{"compound": "O-vacancy defect in a-In-Ga-Zn-O of metal composition In:Ga:Zn = 1:3:2 (atomic)", "system": "per-site values, averaged", "method": "HSE06 (relaxed in HSE06) + transition-state theory with r2SCAN prefactors", "remark": "a learned potential made the glass; not checked against measurements", "log10 of the vacancy jump rate in Hz at 100 °C, lowest-barrier jump, charge state +2": 4.4, "log10 of the vacancy jump rate in Hz at 250 °C, lowest-barrier jump, charge state +2": 6.9, "log10 of the vacancy jump rate in Hz at 400 °C, lowest-barrier jump, charge state +2": 8.2}
{"compound": "interstitial H2 in an amorphous In–Ga–Zn oxide with atomic ratio In:Ga:Zn = 4:2:3", "system": "mean over sites beside voids", "method": "DD-PBE0 + transition-state theory with r2SCAN prefactors", "remark": "a learned potential made the glass; not checked against measurements", "log10(Γ/s⁻¹) of the minimum-barrier H2 → H(metal) + hydroxyl transition, q = 0, T = 100 °C": 7.0, "log10(Γ/s⁻¹) of the minimum-barrier H2 → H(metal) + hydroxyl transition, q = 0, T = 250 °C": 8.5, "log10(Γ/s⁻¹) of the minimum-barrier H2 → H(metal) + hydroxyl transition, q = 0, T = 400 °C": 9.4}